Calculated properties

According to a mean-field microkinetic model on RPBE//rev-vdW-DF2 (worse than guessing on published processes), Rh growth on Rh(100) by thermal ALD with (1,3-cyclohexadiene)(ethylcyclopentadienyl)rhodium followed by CH<sub>3</sub>OH (doses: 10 Pa for 2 s then 100 Pa for 10 s, with 5 s purges, chd: 1,3-cyclohexadiene) (remark: this model missed its lab check; the model has no sink for the precursor's carbon, so any that stays limits growth; no growth of Rh; that may be false, as this functional puts deposition too far uphill) has a net Rh growth per cycle (100 °C) of 0.00 atoms/nm², a net Rh growth per cycle (200 °C) of 0.00 atoms/nm², a net Rh growth per cycle (300 °C) of 0.00 atoms/nm² and a net Rh growth per cycle (400 °C) of 0.00 atoms/nm².